First-principles data

Q: What does r²SCAN give for the YMn₂B₂C (112) surface in I4/mmm?
A: The work function is 3.90 eV.

Task: estimate the r²SCAN result for the Hf₄Ti₂Os₄Au₃ (001) surface in I4/mmm.
Answer: work function 4.44 eV

Task: estimate the r²SCAN result for the CoNi₂CuGa₆ (112̄0) surface in P3m1 (treated as non-magnetic).
Answer: work function 4.79 eV

Q: What does r²SCAN give for the Ni₃Ga₂Si₄ (031) surface in Immm (treated as non-magnetic)?
A: The work function is 4.80 eV.